Computed values

When an O atom (bonded to 2 In and 1 Ga at 1.82 to 2.15 Å) in non-crystalline In–Ga–Zn oxide with [In]:[Ga]:[Zn] = 1:1:2 (no defects, quench #1) is calculated with r²SCAN with semicore states (remark: such values missed their lab check; a learned potential made the glass), the NQCC C_Q for ¹⁷O is 5.08 MHz.
We ran r²SCAN on an O atom (bonded to 3 Ga; 3.16 Å from the defect) at an O vacancy holding two H (charge 0; as two H on metals; the missing O was bonded to 1 In and 2 Ga; nearest metals Ga at 2.1 Å, Ga at 2.4 Å, In at 2.5 Å, Ga at 2.9 Å and Ga at 3.3 Å) in non-crystalline In–Ga–Zn oxide with [In]:[Ga]:[Zn] = 1:4:1 (remark: such values missed their lab check; a learned potential made the glass) and found that its NQCC C_Q for ¹⁷O is 4.87 MHz and its electric-field-gradient (EFG) asymmetry η is 0.58.
When an O atom (bonded to 2 In and 1 Ga; to 1 In and 2 Ga without the defect; 3.43 Å from the defect) at interstitial H (charge +1; as a hydroxyl; nearest metals In at 2.7 Å, Ga at 2.7 Å, In at 2.8 Å, In at 2.8 Å and Ga at 3.2 Å) in non-crystalline In–Ga–Zn oxide with [In]:[Ga]:[Zn] = 4:2:3 is calculated with LAK on r²SCAN geometries (remark: such values missed their lab check; a learned potential made the glass; the sign means little, as η is near 1), the NQCC C_Q for ¹⁷O is -2.24 MHz.
We ran r²SCAN with semicore states on an O atom (bonded to 2 In, 1 Ga and 1 Zn at 1.82 to 2.27 Å) in low-density amorphous InGaZnO$_4$ (5.24 g/cm³) (no defects, quench #7) (remark: such values missed their lab check; a learned potential made the glass) and found that its NQCC C_Q for ¹⁷O is -4.06 MHz.
We ran HSE06 on r²SCAN geometries on an O atom (bonded to 2 Ga and 1 Zn at 1.84 to 1.99 Å) in amorphous Ga-Zn-O with Ga:Zn = 2:1 (no defects, quench #1) (remark: such values missed their lab check; a learned potential made the glass) and found that its NQCC C_Q for ¹⁷O is 5.68 MHz.
We ran LAK on r²SCAN geometries on an O atom (bonded to 1 In, 1 Ga and 1 Zn at 1.83 to 2.13 Å) in amorphous In-Ga-Zn oxide (In:Ga:Zn = 3:1:2) (defect-free, quenched sample 3) (remark: such values missed their lab check; a learned potential made the glass) and found that its NQCC C_Q for ¹⁷O is -4.83 MHz.
We ran r²SCAN with semicore states on an O atom (bonded to 3 In at 2.04 to 2.14 Å) in In$_2$O$_3$ in the amorphous phase (no defects, quench #2) (remark: such values missed their lab check; a learned potential made the glass) and found that its NQCC C_Q for ¹⁷O is 5.58 MHz.
We ran LAK on r²SCAN geometries on an O atom (bonded to 3 Ga; 3.96 Å from the defect) (the higher in coupling of 2 such) at an O vacancy (charge +2; the missing O was bonded to 3 Ga; nearest metals Ga at 1.7 Å, Ga at 2.0 Å, Ga at 2.0 Å, Ga at 3.0 Å and Ga at 3.5 Å) in Ga$_2$O$_3$ in the amorphous phase (remark: such values missed their lab check; a learned potential made the glass; includes a lasting rearrangement of the glass) and found that its NQCC C_Q for ¹⁷O is 7.16 MHz.
When an O atom (bonded to 2 In and 1 Ga; 2.72 Å from the defect) at interstitial H (charge -1; as H on metal; nearest metals Ga at 1.6 Å, Zn at 2.4 Å, In at 2.7 Å, In at 3.3 Å and In at 3.3 Å) in amorphous In-Ga-Zn oxide (In:Ga:Zn = 2:1:1) is calculated with HSE06 on r²SCAN geometries (remark: such values missed their lab check; a learned potential made the glass; usually not the lowest form at this charge), the NQCC C_Q for ¹⁷O is 4.99 MHz.
When an O atom (bonded to 2 In and 2 Ga; 2.58 Å from the defect) at an O vacancy holding two H (charge +2; as one H on metal and a hydroxyl; the missing O was bonded to 3 In and 1 Ga; nearest metals In at 2.1 Å, Ga at 2.1 Å, In at 2.4 Å, In at 2.6 Å and In at 3.3 Å) in amorphous In-Ga-O with In:Ga = 2:1 is calculated with r²SCAN (remark: such values missed their lab check; a learned potential made the glass), the NQCC C_Q for ¹⁷O is -3.23 MHz and the electric-field-gradient (EFG) asymmetry η is 0.18.
We ran r²SCAN on an O atom (bonded to 2 In and 2 Zn; 2.95 Å from the defect) at an O vacancy holding one H (charge -1; as H on metal; the missing O was bonded to 2 In and 1 Zn; nearest metals Zn at 1.8 Å, In at 2.1 Å, In at 2.3 Å, In at 3.3 Å and In at 3.4 Å) in amorphous In-Ga-Zn oxide (In:Ga:Zn = 2:1:3) (remark: such values missed their lab check; a learned potential made the glass; metals trap two of the electrons, and in HSE06 such forms are almost never as stable as charge +1; includes a lasting rearrangement of the glass) and found that its NQCC C_Q for ¹⁷O is -1.95 MHz and its electric-field-gradient (EFG) asymmetry η is 0.68.
When an O atom (bonded to 3 Ga; 3.86 Å from the defect) at an O vacancy holding one H (charge +1; as H on metal; the missing O was bonded to 3 Ga; nearest metals Ga at 1.8 Å, Ga at 2.2 Å, Ga at 2.3 Å, Ga at 2.8 Å and Ga at 3.4 Å) in amorphous In-Ga oxide (In:Ga = 1:5) is calculated with HSE06 on r²SCAN geometries (remark: such values missed their lab check; a learned potential made the glass), the NQCC C_Q for ¹⁷O is 3.65 MHz.